Computed values

a regular Si-Si bond near the interface of SiO2 on Si(001) (model 2), 1.9 Å into the Si from interface 1, at a site bonded to 2 O + 2 Si
functional: DFT-HSE06
remark: one site in one model
shortest distance across the site, Si-Si (charge state +2): 2.68 Å

regular silicon-silicon bond near the interface of SiO$_{2}$ on Si$_{0.75}$Ge$_{0.25}$(001) biaxially strained to match silicon, in the Si$_{0.75}$Ge$_{0.25}$, 1.6 Å away from interface 1, site bonded to 1 oxygen and 3 silicon atoms
functional: DFT-HSE06
remark: one site in one model
shortest distance across the site, Si-Si (charge state 0): 2.33 Å